AgZn3InS5 in P1 / an optimally tuned hybrid (PBE-based) / tuned short-range exact-exchange admixture: 30.1 % / spread of the WF selected for tuning: 2.09 Å²
V₂B₃ in Cmcm, dilute Au impurity / r2SCAN / solution energy of Au relative to its pure element: 3.46 eV / solution energy of Au referenced to its chemical potential at saturation: 3.46 eV / volume change per Au solute atom: 5.9 Å³
Zn₂SiTe₄ in I4̄ / HSE06 / calculated minimum direct band gap: 1.82 eV / calculated energy gap including spin-orbit interaction: 1.46 eV / crystallographic density D_x: 5.33 g/cm³ / E_compound − E_competing phases: 28 meV atom⁻¹
AcGaO₃ in Pm3̄m / HSE06 / calculated VBM–CBM gap: 4.9 eV
NaCu₂Al₃ in P6/mmm / r2SCAN / shear modulus: 50 GPa / elastic modulus: 122 GPa
NbS3-I in P-1 / r²SCAN+D4 / average surface energy of the equilibrium crystal shape: 0.28 J/m2 / dominant facet family's share of the equilibrium crystal shape (ECS) area: 62 % / particle flatness (Wulff model): 2.92 / elongation of the Wulff shape: 1.87 / degree of sphericity of the equilibrium crystal habit: 0.65 / formation energy of a 5-nanometer particle: -0.894 eV/atom
InIrO₄ in Cmmm / PBEsol / enthalpy of formation: -1.1 eV/atom
Na₂CdGe₂Se₆ in Cc, interstitial Cl atom / r²SCAN+rVV10 / binding energy E_b of one inserted Cl atom: 0.22 eV / relaxation volume of one Cl interstitial: 26.5 Å³ / change in total magnetic moment of the cell on adding one Cl atom: 1 μ_B
(331)-oriented L21 YPd₂Sn surface / r2SCAN / surface formation energy: 1.2 J/m2
(101̄)-oriented MgSc₅N₆ surface in C2/m / r2SCAN (remark: on (10−1), next to N) / r2SCAN energy of H₂ fragments coadsorbed on neighboring sites: -3.39 eV
PtAsS in Pca2₁ / r2SCAN (remark: with spin-orbit coupling) / E_compound − E_competing phases: 95 meV atom⁻¹
Nb₃AlN in Cmcm / r2SCAN / enthalpy of formation: -0.8 eV/atom